DFT results

| compound | symmetry | case | theory | remark | result |
|---|---|---|---|---|---|
| cubic MgCuP | F-43m, no. 216 | neutral antisite copper on the magnesium sublattice, 24-atom cell | PBEsol | doubtful | net spin magnetisation per cell 0.231 μ_B; largest local magnetic moment (spin contribution) 0.015 μ_B |
| RbKMgH4 | I4mm | (100) surface, 8.1 Å film | sX-LDA | - | electron affinity χ 0.89 eV |
| FeGa2Al6 | P-62m | (10-10) surface, 18.2 Å film | MS-B86bl | doubtful: it includes the strain energy of another functional's geometry | surface energy per unit area 0.91 J m-2 |
| trigonal NiAuSnSb | P3m1, no. 156 | tin-site cadmium, 1 in 9 | PBEsol | - | average DOS within approximately ±0.4 eV of the Fermi level 0.458 states/eV per atom |
| monoclinic Sn3Si5C4Ge4 | Cm, no. 8 | - | PBEsol | - | average DOS within approximately ±0.4 eV of the Fermi level 0.104 states/eV per atom; formation energy referenced to the Pmc21 phases of Si2CGe and Sn2CGe -30.46 meV atom⁻¹ |
| tetragonal Ta4V4Fe3Co | P4/nbm, no. 125 | - | r²SCAN+rVV10 | - | formation energy 0.09 eV/atom |
| monoclinic Mo3S2Se3Te | Cm, no. 8 | - | r²SCAN+D3(BJ)-ATM+SOC | - | atomic volume 20.7 Å³ per atom |
| triclinic Si4TeS7 | P1, no. 1 | - | r²SCAN+D3(BJ) | - | mean interatomic distance between tellurium and its 2 nearest neighbouring atoms 2.486 Å |
| La5Ru2 | P-1 | Au substituting for Ru, 1 in 8 | PBEsol | - | average DOS within approximately ±0.4 eV of the Fermi level 1.040 states/eV per atom |
| monoclinic Y8IrZn2 | C2/m, no. 12 | - | N12 | - | computed energy gap 0.00 eV |
| monoclinic In4Al2N3P3 | Cm, no. 8 | - | PBEsol | - | average DOS within approximately ±0.4 eV of the Fermi level 0.109 states/eV per atom |
| tetragonal Zn3Al | P4/mmm, no. 123 | - | r2SCAN | - | average DOS within approximately ±0.4 eV of the Fermi level 0.295 states/eV per atom |
| tetragonal V8Pt | I4/mmm, no. 139 | (1 0 1) surface plane, 11.4 Å film | r2SCAN | - | work function 3.76 eV |
| tetragonal MgHf2Pd9 | P4/mmm, no. 123 | neutral palladium-site vacancy (site 4 of 4), 24-atom cell | r2SCAN | - | average outward breathing displacement of the defect's nearest neighbours -0.025 Å; maximum change in position of a host atom 0.079 Å |
| cubic Zr6AuGa | Pm-3, no. 200 | gallium-site silicon, 1 in 4 | MACE-MPA-0 (machine-learned potential) | - | energy of substitution -0.27 eV |
| tetragonal La2Pt4Ga3Al | P-4m2, no. 115 | lanthanum-site barium, 1 in 8 | r2SCAN | - | cell parameter a 4.339 Å; unit-cell edge length c 10.44 Å; ⟨d⟩ from the doped site to its 16 NNs 3.388 Å; relative variation of the volume per atom 0.864 % |
| monoclinic Pd3Rh4PtAg4 | Cm, no. 8 | - | r2SCAN | - | average DOS within approximately ±0.4 eV of the Fermi level 1.218 states/eV per atom; formation energy referenced to the P2/m phases of RhPtAg and PdRhAg -2.933 meV atom⁻¹ |
| tetragonal Ni2AuCu | P4mm, no. 99 | (1 1 0) surface plane, 3.8 Å film | PBEsol | - | surface energy per unit area 1.87 J m-2 |
| orthorhombic Sc3AsS2 | Immm, no. 71 | - | HSE06 | - | average DOS within approximately ±0.4 eV of the Fermi level 0.365 states/eV per atom |
| cubic ScPtPdIn | F-43m, no. 216 | - | TM | doubtful: it includes the strain energy of another functional's geometry | formation energy -0.90 eV/atom |
| BaMgAu | - | (101) film, about 12 Å thick (on the ordered crystal's own axes), with Si for the outermost Au | HSE06 | - | work function 3.48 eV |
| tetragonal InGaPAs | P-4m2, no. 115 | phosphorus-site germanium (next to 4 In), 1 in 8 | DD-RSH-CAM | - | computed max. energy gap near EF 0.563 eV; computed ε(lowest unoccupied) − ε(highest occupied) 0.000 eV; largest local magnetic moment (spin contribution) 0.220 μ_B |
| monoclinic thallium metaphosphate (TlPO3) | P21/c, no. 14 | neutral oxygen-site vacancy (site 3 of 3), 40-atom cell, from the pure elements | PBEsol | - | formation enthalpy 3.66 eV |
| trigonal SrMnAsO6 | P312, no. 149 | neutral oxygen self-interstitial, 27-atom cell | r2SCAN | doubtful: the run may have ended in a false, metastable or unconverged electronic or spin state | average DOS within approximately ±0.4 eV of the Fermi level 0.262 states/eV per atom; near-EF spin polarization 81.97 %; net spin magnetisation per cell 8 μ_B; largest local magnetic moment (spin contribution) 2.428 μ_B |